HSE predicts that defect chalcopyrite cadmium gallium telluride (temperature: 300) has a lattice thermal cond. κ_latt ∥ c (T = 300 K, HSE06, Boltzmann eq.) of 4.11 W/m·K. r2SCAN with independent particles and HSE06's gap, where absorption reaches 1 per μm gives cadmium orthosilicate (space group R-3, no. 148) (remark: 0.48 eV above the gap) a photon energy at which the absorption coefficient reaches 1 μm⁻¹ of 3.93 eV. Boltzmann equation in PET-MAD, on a structure that the potential relaxed and DFT didn't predicts that Mg2CdS3 (magnesium cadmium sulfide) (space group Cc, no. 9) (temperature: 300) has an average lattice thermal conductivity at 300 K from the Boltzmann transport equation with a machine-learned potential of 7.91 W/m·K, a largest principal value of the lattice thermal conductivity tensor at 300 K (machine learning interatomic potential, phonon BTE) of 9.12 W/m·K, a lowest principal lattice thermal conductivity (LTC) at 300 K from a phonon BTE calculation with a machine learning potential (MLP) of 6.41 W/m·K, a ratio of maximum to minimum directional lattice thermal conductivity at 300 K from the Boltzmann transport equation with a machine learning interatomic potential of 1.42, a mean lattice contribution to the thermal conductivity at 300 K with all elements monoisotopic (Boltzmann equation, machine-learnt potential) of 8.11 W/m·K and a MLIP-BTE average phonon linewidth normalized by frequency at 300 K of 1.10 %. r²SCAN gives the (11-21) surface of YCo3Ni2 (space group P6/mmm) a surface energy σ of 2.02 J m⁻². derived from AMSET without the carriers' screening of phonons (r2SCAN's bands fitted to HSE06's, with spin-orbit coupling), and from the phonons' Boltzmann equation (r2SCAN) gives Sr2La2O5 (strontium lanthanum oxide) (space group C2/c, no. 15) (temperature: 300) a dimensionless figure of merit at 600 K, optimised over electron concentration, with the phonon thermal conductivity scaled from 300 K of 0.052. r²SCAN gives Heusler Ni2MnGe (111) a work function Φ of 3.82 eV. r²SCAN predicts that the (110) surface of Li4BaPd2 (space group P42/mnm) has a surface energy σ of 0.58 J m⁻². r²SCAN gives Ho3S2 (space group R-3m) an average volume per atom of 23.4 Å^3/atom. r2SCAN+rVV10 predicts that intermetallic Li2HgBi (213) (space group I4/mmm, no. 139) has a surface energy σ of 0.60 J m⁻². r²SCAN gives LaIn3N4 (lanthanum indium nitride) (space group Cm, no. 8) a shear modulus of elasticity of 34 GPa and an elastic modulus of 94 GPa. r²SCAN predicts that a (110) slab of Rh2UO6 (rhodium uranium oxide) (space group P4_2/mnm, no. 136) has an ionization potential of 5.56 eV. HSE predicts that LiPbP3O9 (space group P-1) has a calculated E_gap of 6.10 eV. r2SCAN+U gives Li4Cr5Ti3O16 (space group P2/m) (remark: the magnetic order is undecided) a net magnetization of 0.07 Bohr magnetons per atom. r2SCAN+rVV10 predicts that HgAu2SnS4 (mercury gold tin sulfide) (space group I-42m, no. 121) has a ρ of 7.29 g/cc, a decomposition energy (negative if stable) of 172 meV atom⁻¹, a cohesive energy (E_coh) of 3.13 eV atom⁻¹ and a DOS at the Fermi level of 0.02 per eV per atom. r2SCAN+rVV10 gives chalcopyrite-type zinc tin phosphide (103) a surface energy σ of 1.05 J m⁻². r2SCAN+U, with PBEsol+U's ε∞ gives Sr2GdCu2NbO8 (space group I4/mcm, no. 140) a max. Gamma-point phonon frequency (incl. LO/TO splitting) of 856 1/cm.